DFT (LDA) gives the (100) surface of U2Co2Al [P4/mbm] (7.0 Å film) a vacuum work function of 3.33 eV.

OFR2 predicts that the (100) surface of BaAu2GaAl [P4/nmm] (9.2 Å film) has a vacuum work function of 3.43 eV.